Calculated properties

Compound & Space group & System & Theory & Remark & Result \\
\hline
ZnSiO3 & Ibam & substitutional Be impurity at the Si site (Be_Si), 1 out of 8 & DD-RSH-CAM & doubtful & calculated widest band gap in the vicinity of the Fermi level 3.083 eV \\
LaBiPbSnO6 & R3 & - & PBEsol & - & average volume per atom 15.6 Å^3/atom \\
ordered Al2Zr0.5Ti0.5O5 & Amm2 & neutral vacancy on the Al sublattice (V_Al) (site 2 of 2), 48 atoms/cell & mBEEF & - & calculated electronic gap between occupied and empty levels 1.121 eV \\
La4InGa2 & R-3m & - & PBEsol & - & wavenumber of the lowest-lying optical phonon at the Brillouin zone centre (negative if imaginary) 52.93 1/cm \\
MgFe2 & Fd-3m & Cu substituting for Mg, 1 in 8 & PBEsol & - & energy of substitution 0.57 eV \\
HgGa2Se2Te2 & C2 & neutral Ar interstitial, 35-atom cell & HSE06 & - & largest host-atom relaxation distance 0.620 Å \\
MgY3Ir2RhZn2 & Amm2 & (010) face, 18.5 Å thick & r²SCAN & - & ⟨dNN⟩ 2.704 Å; extent of the slab's atomic coordinates along the surface normal 17.32 Å; minimum atomic pair distance r_min 2.548 Å \\
ordered HfTa0.5Nb0.5Ge & Immm & - & SevenNet-l3i5 (machine-learned potential) & - & wavenumber of the lowest-lying optical phonon at the Brillouin zone centre (negative if imaginary) 81.59 1/cm \\